Computed values

crystal; space group; theory; result
C₃₂H₃₆N₂O₄S₂; P1̄; r²SCAN+rVV10; "energy above the convex hull 149 meV/atom; E_coh per atom 4.87 eV per atom; density 1.38 g/cm3"
As₂Cu₂MnO₈; P1̄; r²SCAN+U; "B/G 2.59; longitudinal sound velocity vL 5.57 km/s; vt 2.81 km/s; Debye-averaged speed of sound 3.15 km/s; characteristic Debye temperature Θ 409 K; minimum phonon thermal conductivity 1.2 W m-1 K-1"
AgMg₂NpO₆; R3; r²SCAN shifted to the HSE06 gap with spin–orbit coupling; "refractive index at 589 nm (E ⊥ c) 2.41; refractive index along the c axis at 589 nm 2.96"
Ga₉Y₂Zn; P4/mmm; r²SCAN; bulk modulus 69 GPa
AuNiRhTi; Pmmm; r²SCAN; "450 nm reflectance 67 %; 550 nm reflectance 67 %; 633 nm reflectance 65 %; 650 nm reflectance 65 %"
Mg₂RuSi; P6₃/mmc; r²SCAN; "450 nm reflectance 46 %; 550 nm reflectance 48 %; 633 nm reflectance 54 %; 650 nm reflectance 54 %"
Bi₂₅FeO₃₉; P1; r²SCAN+U; "elastic constant C11 79.8 GPa; elastic constant C12 28.1 GPa; elastic constant C13 39.6 GPa; elastic constant C22 84.9 GPa; elastic constant C23 26.4 GPa; elastic constant C33 92.1 GPa"
Ni3AgSi6; R-3m; r²SCAN; "400–700 nm absorption cross section per volume of a sphere in water in the small-particle limit 13 μm²/μm³; 700–1350 nm absorption cross section per volume of a sphere in water in the small-particle limit 6.1 μm²/μm³"
Sc3RuGa3; C2/m; r²SCAN; "imaginary part of the interband dielectric function at 0.5 eV 65; imaginary part of the interband dielectric function at 0.75 eV 42; imaginary part of the interband dielectric function at 1 eV 34; imaginary part of the interband dielectric function at 1.25 eV 28; imaginary part of the interband dielectric function at 1.5 eV 22; imaginary part of the interband dielectric function at 2 eV 16"
CaNiC2; Amm2; r²SCAN; "imaginary part of the interband dielectric function at 0.5 eV 0.79; imaginary part of the interband dielectric function at 0.75 eV 0.86; imaginary part of the interband dielectric function at 1 eV 1.4; imaginary part of the interband dielectric function at 1.25 eV 3.6; imaginary part of the interband dielectric function at 1.5 eV 11; imaginary part of the interband dielectric function at 2 eV 13"
Au₂PtSc; I4̄m2; r²SCAN; "plasma frequency ωp 4.73 eV; vF,rms 7.16 ×10⁵ m/s; ρ0 × λ 16.4 ×10⁻¹⁶ Ω m²; lowest free-carrier plasma energy 4.37 eV; largest principal value of ωp 5.38 eV; product of bulk resistivity and mean free path (ρ0λ) along the optimal axis 12.4 ×10⁻¹⁶ Ω m²"
B₂RhW₂; Immm; r²SCAN; "elastic constant C44 115 GPa; elastic constant C55 242 GPa; elastic constant C66 223 GPa"
BiBrSr₄Te₂; I4/mmm; r²SCAN shifted to the HSE06 gap with spin–orbit coupling; "refractive index at 589 nm (E ⊥ c) 2.84; refractive index along the c axis at 589 nm 2.77"
TiNbMn2; P4/mmm; r²SCAN; "Nb NQCC (absolute value) 2.25 MHz; highest-frequency Nb NQR line 0.376 MHz; main component Vzz of the EFG tensor at Mn -0.15 ×10²¹ V/m²; EFG asymmetry parameter η at the Mn site 0.00; Mn NQCC (absolute value) 1.22 MHz; highest-frequency Mn NQR line 0.367 MHz"
SrNi2Zn2; I4/mmm; r²SCAN; "CIELAB lightness L* 82; CIELAB a* 2; yellowness (b*) 0.00; C* 2"
CdNi₄Pu; F4̄3m; r²SCAN; total magnetic moment per atom 0.07 μB/atom